Simulation summary

When the (111) surface plane of Al$_{2}$Co$_{4}$HfMn in No. 123 is calculated with r2SCAN, the surface energy σ is 2.43 J m-2.

We ran r²SCAN+rVV10 on the (211) surface of In4GeTe5 in I4/m and found that its surface energy σ is 0.42 J m-2.

We ran r2SCAN on the (112) surface of GaZr2NbO8 in I-42m and found that its surface energy σ is 1.14 J m-2.

When the (01-18) surface plane of As$_{2}$Gd$_{2}$OZn in No. 166 is calculated with r2SCAN, the surface energy σ is 0.65 J m-2.

We ran r²SCAN+rVV10 on the (111) surface plane of F$_{7}$PSi in No. 198 (another cut) and found that its surface energy σ is 0.12 J m-2.

When the (203) surface plane of S$_{8}$Sc$_{4}$Sn in No. 12 is calculated with r2SCAN, the surface energy σ is 0.39 J m-2.

When the (10-18) surface plane of GeN$_{4}$Ti$_{5}$ in No. 194 is calculated with r2SCAN, the surface energy σ is 2.12 J m-2.

We ran r2SCAN on the (101) surface plane of AgAlBe$_{2}$Te$_{4}$ in No. 121 and found that its surface energy σ is 0.40 J m-2.

We ran r²SCAN+rVV10 on the (131) surface of BeCd2ZnAs8 in C222 (remark: may be polar) and found that its surface energy σ is 0.68 J m-2.

We ran r2SCAN on the (0001) surface plane of Hf$_{2}$CH$_{2}$ in No. 164 and found that its surface energy σ is 1.23 J m-2.

When the (013) surface of TlGa2I3 in P21/m is calculated with r²SCAN+rVV10, the surface energy σ is 0.22 J m-2.

We ran r2SCAN on the (0001) surface of Li3Zn2Sn4 in P63/mmc and found that its surface energy σ is 0.33 J m-2.

We ran r2SCAN on the (100) surface of K3Pb5ThF17 in P1 (remark: may be polar) and found that its surface energy σ is 0.41 J m-2.

When the (101) surface plane of Ga$_{2}$GeTe in No. 122 is calculated with r²SCAN+rVV10 (remark: may be polar), the surface energy σ is 0.84 J m-2.

We ran r²SCAN+rVV10 on the (010) surface plane of Au$_{2}$SiTe$_{3}$ in No. 9 and found that its surface energy σ is 0.38 J m-2.

We ran LDA on the (02-21) surface of LaSn3 in R-3m and found that its surface energy σ is 0.73 J m-2.

When the (01-11) surface of Ga2Si3Se2 in P-3m1 is calculated with r²SCAN+rVV10 (remark: may be polar), the surface energy σ is 1.21 J m-2.

When the (02-21) surface plane of ClFO$_{3}$ in No. 160 is calculated with r²SCAN+rVV10, the surface energy σ is 0.08 J m-2.

We ran r2SCAN on the (001) surface plane of Mg$_{4}$Nb$_{3}$Y in No. 123 and found that its surface energy σ is 0.88 J m-2.

We ran r²SCAN+rVV10 on the (211) surface plane of zincblende copper iodide and found that its surface energy σ is 0.30 J m-2.

We ran r²SCAN+rVV10 on a (110)-oriented VTiSrTl<sub>5</sub>S<sub>8</sub> surface in P2 and found that its surface energy σ is 0.31 J m-2.

We ran r2SCAN on the (011) surface plane of Ba$_{2}$O$_{5}$W in No. 29 and found that its surface energy σ is 0.56 J m-2.

When the (010) surface plane of fergusonite lutetium niobate is calculated with r2SCAN, the surface energy σ is 0.81 J m-2.

We ran r²SCAN+U on the (110) surface plane of Bi$_{2}$Mn$_{2}$O$_{7}$ in No. 227 and found that its surface energy σ is 0.80 J m-2.